DFT results

trigonal BeHg5Se4Te2 (space group P3m1) | DFT (PBEsol) | theoretical energy gap 0.00 eV